DFT results

r2SCAN meta-GGA run on Si segregant at the Σ3 (111)[11̄0] STGB in bcc Mo, 1 solute atom per 0.69 nm² (remark: not checked against measurements) finished: free-surface segregation energy, ΔE_seg^FS, relative to substitutional solute in bulk Mo, with the solute where cleavage leaves it (negative = segregation favored) = -0.68 eV
r2SCAN meta-GGA run on sulfur at the coincidence-lattice interface of molybdenum (110) with the (0001) face of β-phase Si₃N₄, one impurity atom per 1.05 nm², near-coincidence match of 15:2 surface cells, in-plane rotation 19.5°, misfit accommodated by straining Si₃N₄ 3.6% and 1.5% (remark: not checked against measurements; an idealized interface, with no sites tried inside the Si3N4; the fracture surfaces are metastable; includes a transfer of charge that parted faces wouldn't have) finished: fracture-surface segregation energy of a solute from a substitutional site in bulk Mo to the Si₃N₄ fracture surface, negative if bound = -3.00 eV